First-principles data

| compound | symmetry | functional | result |
|---|---|---|---|
| N2 Pd1 Pt1 Sr2 | Pmmm, No. 47 | r2SCAN meta-GGA | mean Bader basin volume (Sr) 17.7 Å³; mean Bader basin volume (Pd) 24.2 Å³; mean Bader basin volume (Pt) 26.6 Å³; mean Bader basin volume (N) 13.3 Å³ |
| RbKReBr6 | P-31c | r2SCAN+rVV10 | mean Bader basin volume (Rb) 30.0 Å³; mean Bader basin volume (K) 23.0 Å³; mean Bader basin volume (Re) 15.0 Å³; mean Bader basin volume (Br) 39.3 Å³ |
| As1 La4 Sb3 | Cmmm, No. 65 | r2SCAN+rVV10 | mean Bader basin volume (La) 24.2 Å³; mean Bader basin volume (Sb) 44.2 Å³; mean Bader basin volume (As) 38.6 Å³ |
| Nb9 W1 | P21/m, No. 11 | r2SCAN meta-GGA | mean Bader basin volume (Nb) 17.4 Å³; mean Bader basin volume (W) 20.7 Å³ |
| Ag1 Mg3 | P63cm, No. 185 | r2SCAN meta-GGA | mean Bader basin volume (Mg) 9.0 Å³; mean Bader basin volume (Ag) 55.6 Å³ |
| O8 Rh1 S2 Tl1 | C2/m, No. 12 | r2SCAN meta-GGA | mean Bader basin volume (Tl) 30.7 Å³; mean Bader basin volume (Rh) 11.7 Å³; mean Bader basin volume (S) 3.6 Å³; mean Bader basin volume (O) 14.5 Å³ |
| RbZn13 | Fm-3c | r2SCAN meta-GGA | mean Bader basin volume (Rb) 22.6 Å³; mean Bader basin volume (Zn) 15.8 Å³ |
| As1 Bi1 Zr2 | R-3m, No. 166 | r2SCAN meta-GGA | mean Bader basin volume (Zr) 15.8 Å³; mean Bader basin volume (Bi) 35.0 Å³; mean Bader basin volume (As) 26.7 Å³ |
| Cl9 Cs1 Hf2 | P2/c, No. 13 | r2SCAN+rVV10 | mean Bader basin volume (Cs) 37.0 Å³; mean Bader basin volume (Hf) 11.6 Å³; mean Bader basin volume (Cl) 31.0 Å³ |
| Au2 Rb1 S2 Tl1 | Amm2, No. 38 | r2SCAN+rVV10 | mean Bader basin volume (Rb) 25.6 Å³; mean Bader basin volume (Tl) 30.0 Å³; mean Bader basin volume (Au) 27.8 Å³; mean Bader basin volume (S) 27.0 Å³ |
| Ca2ZrIr4Ga3 | P-4m2 | r2SCAN meta-GGA | mean Bader basin volume (Ca) 13.5 Å³; mean Bader basin volume (Zr) 14.4 Å³; mean Bader basin volume (Ir) 26.1 Å³; mean Bader basin volume (Ga) 14.8 Å³ |
| Ir3 Si7 Y1 | R-3c, No. 167 | r2SCAN meta-GGA | mean Bader basin volume (Y) 13.5 Å³; mean Bader basin volume (Ir) 22.0 Å³; mean Bader basin volume (Si) 12.5 Å³ |